Calculated properties

At the DFT-HSE06 level, CaGe<sub>4</sub>LaRu<sub>4</sub> (P4/mmm) (cell parameters taken from CaLaCo<sub>4</sub>Ge<sub>4</sub>) shows a theoretical band gap of 0.00 eV.
At the rVV10 level, tetradecafluoropentacene (P2<sub>1</sub>/c) shows a mean electron mass of 2.28 m_e.
According to DFT-PBEsol, Co<sub>2</sub>Cu<sub>7</sub> (P-31m) has a volume of 11.1 Å³/atom.
According to DFT-HSE06, ScIrPdB2 (I-4m2) has a theoretical band gap of 0.00 eV.